Simulation summary

According to DFT-PBE, Sb on the Pb site (Sb_Pb) (next to 4 S and 2 Te) in monoclinic Pb6S3SeTe2 (space group P2/m) (1 of 12 replaced) has a calculated max. energy gap near E_F of 0.210 eV and a calculated ε(lowest unoccupied) − ε(highest occupied) of 0.000 eV.

According to PBE0@PBE, a neutral Zr-on-Hf antisite (next to 2 S and 4 Se) in a sheet of Hf2ZrS3Se3 (27-atom cell) has a calculated max. energy gap near E_F of 2.379 eV and a calculated ε(lowest unoccupied) − ε(highest occupied) of 2.379 eV.

At the PBE0 level, orthorhombic Cs2P3 (space group Fmmm) (remark: doubtful) shows a calculated max. energy gap near E_F of 2.005 eV.

According to HSE06@PBE, a neutral O vacancy (site 1 of 6) in MgZn5O6 (space group P3m1) (36-atom cell) has a calculated max. energy gap near E_F of 2.127 eV and a calculated ε(lowest unoccupied) − ε(highest occupied) of 2.127 eV.